DFT results

compound & case & theory & remark & shortest bond from adsorbate Co to surface Co [Å] & minimum bond length from adsorbed-species chlorine to surface cobalt [Å] & cobalt–chlorine bond length in the adsorbate [Å] \\
\hline
CoCl2 adsorbed on the Co-precovered (17.6 nm⁻²), Al/Co-terminated (110) surface of CoAl & 0.91 nm² cell & rev-vdW-DF2 & it may split as it lands & 2.26 & 2.27 & 2.20 \\